Calculated properties

NaRuPb2O6 [R3] by rev-vdW-DF2+U -> net moment 0.11 μB/atom
Ti3Mg2 [R-3m], -2.4% biaxial strain in the (0001) plane by PBEsol -> net moment 0.37 μB/atom
Co4Pt [Immm] by r²SCAN -> net moment 1.61 μB/atom
MnCo2S4 [P-1] by HSE06 (remark: not the ground state) -> net moment 0.00 μB/atom